DFT results

Task: estimate the mBEEF result for Ge on the W site (Ge_W) in wolframite-type MgWO4 (P2/c, #13) (1 in 8) (remark: doubtful: it includes the strain energy of another functional's geometry).
Answer: ΔE_sub 6.09 eV

Task: estimate the HSE06 result for Zr on the Ta site (Zr_Ta) (site 1 of 2) in Bi4Ta2O11 (P-1, #2) (1 in 4).
Answer: ΔE_sub 0.85 eV